DFT results

[HSE06] Be2GeCl6 (C2/c): calculated bandgap = 4.31 eV
[r2SCAN+rVV10] Th6RuTe2 (P-62m): calculated bandgap = 0.00 eV
[HSE06] BaSnSe2F (P4/nmm): calculated bandgap = 0.00 eV
[HSE06] Ca2SnBi2 (P63/mmc): calculated bandgap = 0.00 eV